ZrTiN2 (space group C2/m), (010) surface, 14.0 Å film | DFT (PBEsol) | surface energy 2.73 J/m²
w-BN(11-20) slab (space group P6₃mc, #186), 3.8 Å thick film | DFT (LDA) | ionization energy 6.51 eV
HfZr2TiO8 (space group P-42m), neutral O interstitial, 24-atom cell, from the pure elements | MACE-MPA-0 (machine-learned potential) | formation energy 2.07 eV
MoSi (space group P213) | SCAN | density of states within about 0.4 eV of the Fermi level 0.600 states/eV per atom
orthorhombic PbSnS₂(110) slab (space group Pmc2₁, #26), 8.9 Å thick film | DFT (PBE) | electron affinity 3.50 eV
Ca4SnPbO8 (space group P2/m) | HSE06@PBE | calculated band gap 3.16 eV
Sc2Ge2Se3S2 (space group P-3m1) | PET-OMat-S (machine-learned potential) (remark: doubtful: it includes the strain energy of another functional's geometry) | energy of mixing from Sc2Ge2Se5 and Sc2Ge2S5 in the P-3m1 structure 20.04 meV/atom
rhombohedral ordered Ga₁.₅Al₀.₅O₃ (space group R3, #146), mercury replacing gallium (Hg_{Ga}) (site 3 of 3), substituted fraction x = 1/12 | DFT (PBEsol) | lattice constant a 5.000 Å | lattice constant c 13.41 Å | mean distance from the doped site to its 6 nearest neighbours 2.241 Å | change in volume per atom 2.636 %
rhombohedral NaBiTi₂O₆ (space group R3, #146), neutral titanium-site vacancy (V_{Ti}) (6-fold site), supercell size: 30 atoms | PBE0 (remark: doubtful) | calculated widest gap near the Fermi level 2.561 eV; vs expt.: undoped Na0.5Bi0.5TiO3 (alloy, R3c): optical gap = 3.03 eV (ceramic, UV-visible)
orthorhombic ordered NbW₀.₅Mo₀.₅ (space group Cmmm, #65) | DFT (PBE) | density of states within about 0.2 eV of the Fermi level 0.615 states/eV per atom | mean Fermi velocity 6.898 10⁵ m/s
orthorhombic PtPdSi₂ (space group Pmn2₁, #31), nickel replacing palladium (Ni_{Pd}), substituted fraction x = 1/8 | SCAN (remark: doubtful: it includes the strain energy of another functional's geometry) | substitution energy 0.24 eV
C15 YAl₂, lutetium replacing yttrium (Lu_{Y}), substituted fraction x = 1/8 | rev-vdW-DF2 (remark: doubtful: it includes the strain energy of another functional's geometry) | substitution energy 0.22 eV